DFT results

HSE06 on r2SCAN geometries run on InGaZnO₄ (amorphous), O atom (bonded to 2 In and 1 Ga; 3.82 Å from the defect) at interstitial H (charge -1; as H on metal; nearest metals In at 1.8 Å, In at 1.8 Å, Ga at 2.7 Å, Ga at 3.1 Å and In at 3.2 Å) (remark: such values missed their lab check; a learned potential made the glass; usually not the lowest form at this charge) finished: NQCC C_Q for ¹⁷O = 3.98 MHz